Computed values

The band of the rock of CH3 bonded to N (mixed with the antisymmetric deformation of CH3 bonded to N; the highest in wavenumber of 4 such; one mode per cell) at the reacting site after the step O-H* + O-Hf(C5H5)(NMe2)2* → (O)2Hf(C5H5)(NMe2)* + HNMe2 (earlier: HfCp(NMe2)3 binds at O-H and loses NMe2 as HNMe2) on amorphous SiO2 with a surface OH density of 4.1 nm⁻² (1.5 nm² surface cell) was studied in GGA-PBEsol (remark: not checked against measurements; one small patch, and a learned potential made the glass; the product may have lower forms; rough, from few k-points), where its infrared intensity (per cell, summed over both in-plane directions) equals 15 km/mol. Within GGA-PBEsol, the band of the Si-H stretch of SiH bonded to Cl and two Si (one mode per cell) at the reacting site before the step Cl* + H* → HCl(g) (with one atom from each of two neighbouring top atoms that aren't dimerised (SiH-Cl and SiH-H); each site atom also has an outer H) on otherwise hydrogen-saturated 2×1 silicon (001) surface (2.4 nm² surface cell) (remark: not checked against measurements) is found to have an infrared intensity (per cell, field normal to the surface) of 0.1 km/mol.